DFT results

Task: estimate the r2SCAN+rVV10 result for the (01-13) surface of hexagonal Sb2Te in P-3m1.
Answer: surface energy 0.46 J/m2

Task: estimate the r²SCAN result for AgAsSe in Pna2<sub>1</sub>.
Answer: density 5.43 g/cm³ and cohesive energy 2.77 eV/atom

Task: estimate the r²SCAN result for the (11-20) surface of KNbS<sub>2</sub> in R3m.
Answer: surface energy 0.69 J/m2

Q: What does r²SCAN give for Cu<sub>4</sub>TiSe<sub>4</sub> in P-43m (temperature: 300)?
A: The lattice thermal conductivity in its best direction at 300 K by the Boltzmann equation in r2SCAN is 3.30 W/(m K), the mean lattice thermal conductivity with one isotope of each element at 300 K by the Boltzmann equation in r2SCAN is 3.31 W/(m K), the share of the heat-carrying phonons' scattering that is by four-phonon collisions at 300 K by the Boltzmann equation in r2SCAN is 14.4 %, the free path beyond which half of the heat is carried at 300 K by the Boltzmann equation in r2SCAN is 104.3 nm, the lattice thermal conductivity along a at 300 K by the Boltzmann equation in r2SCAN is 3.30 W/(m K) and the lattice thermal conductivity along b at 300 K by the Boltzmann equation in r2SCAN is 3.30 W/(m K).

Q: What does r2SCAN+rVV10 give for the (0001) surface of KLaCd<sub>2</sub>Te<sub>2</sub>S<sub>2</sub> in P-3m1 (remark: may be polar)?
A: The surface energy is 0.89 J/m2.

Q: What does r2SCAN with independent particles and HSE06's gap, at 589 nm give for Ba<sub>3</sub>Lu<sub>4</sub>O<sub>9</sub> in R32?
A: The birefringence at 589 nm, if that lies below the direct gap is 0.041 and the refractive index at 589 nm, if that lies below the direct gap is 2.00.

Task: estimate the HSE06 result for MoSiP3 in P-3m1.
Answer: calculated least direct gap 1.13 eV

Q: What does r²SCAN give for YCu3Be2 in P6/mmm (spin-orbit: if heavy)?
A: The resistivity at 300 K of a square wire 8 nm wide in r2SCAN, with any correction for spin-orbit coupling is 20.4 μΩ cm.

Q: What does r2SCAN+U give for Ba2SrY2Cu2PtO10 in C2/m?
A: The largest atomic moment is 0.64 μB, the magnetisation is 0.00 T and the lead of parallel spins over the best other order is -3 meV per magnetic atom.

Q: What does G₀W₀@r2SCAN, with spin-orbit coupling where it matters, averaged at 300 K, over all directions give for lead metaniobate in Pbcn (start: r²SCAN, carriers: holes)?
A: The mean hole mass by G0W0 is 1.72 mₑ.

Task: estimate the r²SCAN result for the (10-10) surface of NaAu<sub>2</sub>Tl in P6<sub>3</sub>/mmc (remark: perhaps lowered by a distortion).
Answer: surface energy 0.43 J/m2

Q: What does Ziman's formula (on r2SCAN's electron-phonon coupling, with PBEsol's spin-orbit correction) give for AcMg2Ag4 in I4/mmm (spin-orbit: if heavy)?
A: The rise of the phonon-limited resistivity with temperature at 300 K in r2SCAN, with any correction for spin-orbit coupling is 0.347 % per K.

Q: What does r2SCAN+rVV10 give for YTc<sub>2</sub>Si<sub>2</sub> in I4/mmm?
A: The shear modulus is 35 GPa and the Young's modulus is 98 GPa.

In experiments on Ge (Fd-3m), the cohesive energy is 4.07 eV per atom (heat of sublimation). In experiments on Ge (diamond, Fd-3m), the density is 5.327 g/cm³ (298 K).
Task: estimate the r²SCAN result for germanium in P4<sub>1</sub>2<sub>1</sub>2.
Answer: density 5.18 g/cm³ and cohesive energy 3.84 eV/atom

Q: What does r²SCAN give for Sr<sub>3</sub>AgHBrF<sub>3</sub> in Pmmn?
A: The bulk modulus is 41 GPa.

Task: estimate the r2SCAN+rVV10 result for ZnAlAsSe in Pmm2.
Answer: formation energy -0.67 eV/atom

Task: estimate the r²SCAN result for MgAl<sub>5</sub> in P6<sub>3</sub>/mmc.
Answer: formation energy 0.03 eV/atom

Q: What does r2SCAN+U give for Mg<sub>4</sub>VO<sub>5</sub> in P-3m1?
A: The volume is 9.5 Å³/atom.

Task: estimate the HSE06 result for ordered Ge<sub>0.75</sub>Si<sub>0.25</sub>S<sub>2</sub> in P-42m.
Answer: calculated least direct gap 2.39 eV and calculated band gap with spin-orbit coupling 2.19 eV

Q: What does phonons alone in r2SCAN, at 300 K give for ordered Zr<sub>1.5</sub>Ti<sub>0.5</sub>BeB<sub>3</sub> in P6/mmm (spin-orbit: if heavy)?
A: The phonon-limited resistivity at 300 K is 13.23 μΩ cm and the mean free path of electrons at 300 K in r2SCAN, with any correction for spin-orbit coupling is 11.8 nm.

Task: estimate the r2SCANh result for AlNb<sub>3</sub>O<sub>6</sub> in P6<sub>3</sub>22.
Answer: static dielectric constant 13.0

Q: What does r2SCANh give for Ca<sub>3</sub>HgTi<sub>4</sub>O<sub>12</sub> in P4<sub>2</sub>2<sub>1</sub>2?
A: The volume is 11.2 Å³/atom.

Task: estimate the r²SCAN result for TaNb<sub>2</sub>B<sub>2</sub> in P4/mbm.
Answer: formation energy -0.73 eV/atom

Q: What does PBE0 give for Ba<sub>7</sub>Sr<sub>2</sub>Si<sub>12</sub>O<sub>15</sub>(CN<sub>2</sub>)<sub>6</sub>N<sub>8</sub> in P1?
A: The net magnetic moment is 0.00 μB/atom.